Q: What does PBEsol+DMFT give for a (110) surface slab of AlCo2Si (~8 Å thick, indexed on the ordered crystal's axes, outermost Al replaced by Zn)?
A: The maximum long-time d-shell magnetic moment in the paramagnetic phase is 0.346 μ_B, the maximum instantaneous local moment of a d shell is 1.375 μ_B and the quasiparticle mass enhancement is 1.529.

Q: What does PET-OMAD-S+D3(BJ) (machine-learned potential) give for ordered Ba0.5Sr0.5HBr2 (space group Pm, monoclinic)?
A: The average volume per atom is 25.7 A^3/atom.

Task: estimate the r2SCAN+D3(BJ) result for a 2D slab of ordered In0.5Ga0.5S0.5Te0.5 (space group P-3m1, trigonal) (1 ML) (remark: doubtful).
Answer: E_vac − E_VBM 5.23 eV

Task: estimate the DFT (r2SCAN) result for Bi2Ir (space group C2/m, monoclinic).
Answer: average volume per atom 26.6 A^3/atom

Q: What does hybrid DFT (HSE06) give for a neutral aluminum-site vacancy (next to 1 P and 3 Sb) in ordered In0.6Al0.4P0.8Sb0.2 (space group Cm, monoclinic) (cell size N_atoms = 30)?
A: The theoretical HOMO-LUMO energy gap ΔEHL is 0.000 eV.

Q: What does HISS give for tau-AlMn (space group P4/mmm, tetragonal)?
A: The electronic DOS in a window of about ±0.4 eV centered on the Fermi energy is 0.321 states/eV per atom, the near-EF spin polarization is -46.16 % and the largest local magnetic moment (spin contribution) is 3.794 μ_B.
When AlMn (τ, P4/mmm) is measured, the ordered moment is 1.94 μB (for Mn).

Q: What does PET-OMat-S (machine-learned potential) give for Al2Mo5 (space group R-3m)?
A: The GH is 70.63 GPa, the aggregate Young's modulus Y (VRH) is 188.1 GPa, the elastic stiffness constant C11 is 305.1 GPa, the elastic stiffness constant C12 is 151.8 GPa, the elastic stiffness constant C13 is 109.6 GPa and the elastic stiffness constant C33 is 320.4 GPa.

Task: estimate the hybrid DFT (HSE06) result for the ordered AgCl0.5Br0.5 (100) surface (space group Fmm2, orthorhombic) (film thickness 11.2 Å).
Answer: surface energy σ 0.08 J m⁻²